Task: estimate the DFT-PBE result for HfSnSe4 [P4/mmm] (at 4 GPa).
Answer: average DOS within approximately ±0.2 eV of the Fermi level 0.559 states/eV per atom